First-principles data

According to PBEsol, trigonal HfMo3Ga2C2 (P3m1) (remark: without LO-TO splitting) has a maximum zone-center phonon frequency (no LO-TO splitting) of 671 cm⁻¹.
According to r²SCAN, MgPb2ZnTe4 (R3m) (on the lattice of MgHg2ZnTe4) (remark: without LO-TO splitting) has a maximum zone-center phonon frequency (no LO-TO splitting) of 307 cm⁻¹.
At the PBEsol level, tetragonal Mg2Zr2Zn (I4/mmm) (remark: without LO-TO splitting) shows a maximum zone-center phonon frequency (no LO-TO splitting) of 259 cm⁻¹.
At the LDA level, hexagonal MnAl5 (P-62m) (remark: without LO-TO splitting) shows a maximum zone-center phonon frequency (no LO-TO splitting) of 430 cm⁻¹.
At the MACE-MPA-0 (machine-learned potential) level, cubic Ni7Cu (Fm-3m) (remark: without LO-TO splitting) shows a maximum zone-center phonon frequency (no LO-TO splitting) of 280 cm⁻¹.
At the MACE-MPA-0 (machine-learned potential) level, rhombohedral LiAuH2 (R-3m) (-3% strain along [11-20], no Poisson relaxation) (remark: without LO-TO splitting) shows a maximum zone-center phonon frequency (no LO-TO splitting) of 1968 cm⁻¹.
At the PBEsol level, monoclinic FeCo4Pd (P2/m) (remark: without LO-TO splitting) shows a maximum zone-center phonon frequency (no LO-TO splitting) of 306 cm⁻¹.
At the HSE06 level, rhombohedral Na3LuI6 (R3) (remark: without LO-TO splitting) shows a maximum zone-center phonon frequency (no LO-TO splitting) of 146 cm⁻¹.
According to PET-OMat-S (machine-learned potential), rhombohedral CoTaO3 (R-3) (remark: without LO-TO splitting) has a maximum zone-center phonon frequency (no LO-TO splitting) of 654 cm⁻¹.
According to LDA, 1T-niobium diselenide (P-3m1) (external pressure of 8 GPa) (remark: without LO-TO splitting) has a maximum zone-center phonon frequency (no LO-TO splitting) of 330 cm⁻¹.
At the PET-MAD-S 1.6 (machine-learned potential) level, B7P2As3Sb2 (R3m) (+1.2% biaxial strain in the (11-20) plane) (remark: without LO-TO splitting) shows a maximum zone-center phonon frequency (no LO-TO splitting) of 779 cm⁻¹.
At the MACE-MPA-0 (machine-learned potential) level, Mn5Co (P-62m) (remark: without LO-TO splitting) shows a maximum zone-center phonon frequency (no LO-TO splitting) of 219 cm⁻¹.